Task: estimate the PBEsol on HSE06 geometries result for substitutional Pt complexed with an O interstitial defect in diamond cubic Si (charge +1, spin 1/2, about Cs symmetry, nucleus: Si with 4 Si at 2.35 to 2.37 Å, 4.01 Å from the atom with the most spin, mean of 2 alike) (remark: probably depends on the cell's size; the isotropic part lacks core polarization).
Answer: ²⁹Si isotropic hf coupling (Axx + Ayy + Azz)/3 -11.8 MHz and anisotropic part b of the silicon-29 hyperfine interaction (where A∥ = a + 2b) -3.41 MHz